Computed values

According to DFT-PBEsol, Al6 Ru3 Ti1 (Amm2, #38) (at 20 GPa) has a density of states within about 0.2 eV of the Fermi energy of 0.385 states/eV per atom.
At the LAK level, GaBNSb (R3m) shows a density of states within about 0.2 eV of the Fermi energy of 0.096 states/eV per atom.